compound & system & functional & remark & result \\
\hline
wet-etch step in which aqueous H$_{3}$PO$_{4}$ breaks the Si-N bond of SiH$_{3}$-NHSiH$_{3}$ (a cluster representing high-hydrogen-content nitride or polysilazane) & explicit solvation by 3 further H2O, 1 mol dm⁻³ etchant, by an associative mechanism & ωB97M-V/SMD//B3LYP-D4 & this method missed its lab check; the change with temperature is unreliable; rough, as its top isn't a saddle; ωB97M-V's Si-N barriers are far below those from measured etch rates & Gibbs energy barrier at 80 °C (largest rise from the reactants or any minimum reached first) 65.2 kJ/mol; log10 of the Eyring rate per bond in s⁻¹ (80 °C, 1 mol/L of etchant) 3.2; Gibbs energy barrier at 160 °C (largest rise from the reactants or any minimum reached first) 81.2 kJ/mol; log10 of the Eyring rate per bond in s⁻¹ (160 °C, 1 mol/L of etchant) 3.2 \\
H$_{2}$O$_{2}$-mediated oxidation of the SiGe model compound Ge(GeH$_{3}$)(SiH$_{3}$)$_{2}$–H at the Ge–H bond in water & 3 additional explicit water molecules, 1 M etchant, single-step oxidation & ωB97M-V/SMD//B3LYP-D4 & this method missed its lab check; the change with temperature is unreliable; B3LYP-D4 and ωB97M-V disagree, so the saddle may be misplaced; probably too high, as this functional overestimates saddles with a long O-O bond; ωB97M-V's barriers for Ge and SiGe are far above those from measured etch rates & Gibbs energy barrier at 80 °C (largest rise from the reactants or any minimum reached first) 169.5 kJ/mol; log10 of the Eyring rate per bond in s⁻¹ (80 °C, 1 mol/L of etchant) -12.2 \\
aqueous cleavage of the Si-O bond of Si(OH)3-OPO(OH)2 (a cluster model of phosphosilicate glass) by HF with H3PO4 & 3 additional explicit water molecules, 1 M preassociated etchant, associative pathway & ωB97M-V/SMD//B3LYP-D4 & this method missed its lab check; the change with temperature is unreliable & Gibbs energy barrier at 80 °C (largest rise from the reactants or any minimum reached first) 51.8 kJ/mol; log10 of the Eyring rate per bond in s⁻¹ (80 °C, 1 mol/L of preassociated etchant) 5.2; Gibbs energy barrier at 160 °C (largest rise from the reactants or any minimum reached first) 72.0 kJ/mol; log10 of the Eyring rate per bond in s⁻¹ (160 °C, 1 mol/L of preassociated etchant) 4.3 \\
the aqueous cleavage of the Ga-N bond of GaF2(H2O)-NHGa(OH)2(H2O) (a cluster model of GaN) by H3PO4 & 3 further explicit waters, etchant at 1 mol/L, a path on which the metal first binds the new group & ωB97M-V/SMD//B3LYP-D4 & this method missed its lab check; the change with temperature is unreliable; the metal has fewer neighbors than in many solids, so may react far more easily than its film; the metal may hold too few waters; ωB97M-V's barriers on metals are below measured ones; forms with a further bridge, which can be much lower, were left out & Gibbs energy barrier at 80 °C (largest rise from the reactants or any minimum reached first) 70.8 kJ/mol; log10 of the Eyring rate per bond in s⁻¹ (80 °C, 1 mol/L of etchant) 2.4; Gibbs energy barrier at 160 °C (largest rise from the reactants or any minimum reached first) 71.6 kJ/mol; log10 of the Eyring rate per bond in s⁻¹ (160 °C, 1 mol/L of etchant) 4.3 \\